1. barium nickel bismuth arsenide BaNiBiAs [P4/nmm, no. 129]: r²SCAN+rVV10 DOS at E$_{F}$ with SOC 0.82 per eV per atom